Calculated properties

Compound & Space group & Functional & Calculated bandgap [eV] \\
\hline
trigonal RaSr$_{2}$Pb$_{6}$As$_{6}$ & P-31m & r2SCAN0 & 1.2 \\